Computed values

antipolar orthorhombic Pbca Hf₀.₅Zr₀.₅O₂ with a beryllium cation fraction of 3.12% and a compensating oxygen-vacancy concentration of 1.56% of O sites, on a (001) polar-phase template at 0% epitaxial strain, in its own energetically favored orientation, one Zr₁₆Hf₁₅BeO₆₃ quasirandom configuration | r²SCAN+rVV10 | volume per cation 33.12 Å3 | mean in-plane stress (tensile positive) -1.6 GPa
hydroxylated α-Al2O3(0001), with 15.3 bridging OH per nm², C atom (in a molecule with no bond to the surface; bonded to O and Co; one of 2 alike) of intact adsorbed CoCp(CO)2, coverage 0.73 per nm² | r²SCAN ΔSCF on r²SCAN+rVV10 geometries (remark: not checked against measurements) | initial-state part of the C 1s shift (relative to C bonded to O and Co in gaseous CoCp(CO)2) 0.13 eV
amorphous Ga-Zn-O with Ga:Zn = 1:5, Zn atom (bonded to 4 O; 3.03 Å from the defect) at an O vacancy holding one H (charge +1; as H on metal; the missing O was bonded to 4 Zn; nearest metals Zn at 1.8 Å, Zn at 1.9 Å, Zn at 2.6 Å, Zn at 2.7 Å and Zn at 3.1 Å) | LAK on r²SCAN geometries (remark: such values missed their lab check; a learned potential made the glass) | ⁶⁷Zn C_Q 22.9 MHz
Si3H8 adsorbed on Si-terminated IrSi(011) (axes b < a < c) precovered with 8.9 Cl per nm², 1.57 nm² cell | r²SCAN+rVV10//rev-vdW-DF2 (remark: the same calculation in rev-vdW-DF2 missed its lab check on clean surfaces) | energy of adsorption (negative = exothermic) -0.36 eV
an O vacancy with added H near the interface of amorphous HfO2 on amorphous InGaZnO4, 6.3 Å into the amorphous InGaZnO4 from interface 1 | r2SCAN meta-GGA (remark: one site in one model; a nearby site is lower; a lower state of another sort isn't counted; a lower structure may be missing; the passivant doesn't stay bonded at the defect; includes a wider rearrangement of the stack; its depth differs with its charge; not checked against measurements) | ΔE_pass relative to H₂ molecules, EF at mid-gap of a-InGaZnO₄ (negative = exothermic) -1.47 eV
a single Fe adatom on bare tetragonal W2N(001), of the β-Mo2N type | RPBE (remark: the same calculation in r2SCAN+rVV10 missed its lab check on barriers; the adatom is only metastable, as it can enter the surface; the adatom is metastable, as it's lower once it enters or rearranges the surface; the surface is metastable, as it has a lower form) | lowest-barrier direction's hop activation energy 0.915 eV
AlH(CH3)2 adsorbed on Al/Sc-terminated Al3Sc(111) precovered with 8.6 CH3 per nm², 1.16 nm² cell | rev-vdW-DF2 | net Bader charge of the adsorbate -0.01 e | ΔΦ_ads 0.35 eV | largest harmonic frequency of the adsorbed species 2994 cm^-1
amorphous 2:1:1 indium-gallium-zinc oxide, O atom (neighbours Zn at 1.95 Å (which has 4 O), In at 2.16 Å (6 O), In at 2.18 Å (6 O), In at 2.24 Å (5 O)), defect-free quenched configuration #6, spectral broadening 1 eV, measured ZnO peak used as the energy calibration standard | LAK with a full core hole on r²SCAN geometries (remark: not checked against measurements; a learned potential made the glass) | O K-edge XAS peak cross-section (1st of 4 peaks) 0.90 Mb | O K-edge XANES peak height (absolute cross section, 2nd of 4 peaks) 0.81 Mb | O K-edge NEXAFS cross section at the 3rd of 4 maxima 0.66 Mb | σ_abs at the 4th of 4 O K-edge maxima 0.35 Mb